HISS predicts that a single F-for-O substitution in a low-density model of amorphous InGaZnO4 at 5.24 g/cm³ (in place of an O atom that had two Ga neighbors at 1.84 and 1.84 Å and one Zn neighbor at 2.04 Å) (remark: a learned potential made the glass; not checked against measurements; one site in one model) has a Fermi level, counted upwards from the conduction band minimum, at which the ion takes two electrons and parts into a neutral O vacancy and a distant ion (charge +1) of -0.08 eV.